Compound  Space group  Case  Functional  Result
phi-In2Ag  I4/mcm  substitutional Na on the Ag site, doped with 12.5% sodium  DFT-r2SCAN  average DOS within approximately ±0.4 eV of the Fermi level 0.369 states/eV per atom
Al6Ga12ON14As3  P31m  -  DFT (LDA)  average DOS within approximately ±0.4 eV of the Fermi level 0.153 states/eV per atom
TiZrSe2Te2  Pm  -  r2SCAN+D3(BJ)  average DOS within approximately ±0.4 eV of the Fermi level 0.333 states/eV per atom
Nb3WS8  Cm  -  HSEsol  average DOS within approximately ±0.4 eV of the Fermi level 0.473 states/eV per atom
Ir5V3  Amm2  -  r2SCAN+SOC  average DOS within approximately ±0.4 eV of the Fermi level 0.794 states/eV per atom
Au4SrSb  F-43m  neutral O interstitial, supercell of 24 atoms  DFT-HSE06  average DOS within approximately ±0.4 eV of the Fermi level 0.216 states/eV per atom
CaZrIr4Si4  P4/mmm  -  r2SCAN+SOC  average DOS within approximately ±0.4 eV of the Fermi level 0.288 states/eV per atom
FeCo5Al6  Cmmm  neutral Al-on-Co antisite (site 3 of 3), 36-atom cell  DFT-r2SCAN  average DOS within approximately ±0.4 eV of the Fermi level 0.312 states/eV per atom
V2Mo2Al3  R-3m  W substituting for Mo, 1 in 8  DFT-r2SCAN  average DOS within approximately ±0.4 eV of the Fermi level 0.584 states/eV per atom
UAsSb  P4/nmm  substitutional Sc on the U site, site fraction 1/8  DFT-PBEsol  average DOS within approximately ±0.4 eV of the Fermi level 1.709 states/eV per atom; spin polarization near the Fermi level 11.78 %; net spin magnetic moment per cell 2.043 μB; largest on-site spin moment 1.580 μB
VMo3Se8  Imm2  -  rVV10  average DOS within approximately ±0.4 eV of the Fermi level 0.385 states/eV per atom
SrCaPd6Ga  Cm  -  DFT-PBEsol  average DOS within approximately ±0.4 eV of the Fermi level 0.399 states/eV per atom; polycrystalline shear modulus in the Voigt-Reuss-Hill approximation 36.86 GPa; E_VRH 99.43 GPa; maximum zone-centre phonon frequency ω_max of the modelled cell 268.6 1/cm; excess enthalpy over a mechanical mixture of C2/m Ca2Pd6Ga and C2/m Sr2Pd6Ga 3.295 meV/atom; Hill-averaged Poisson ratio 0.349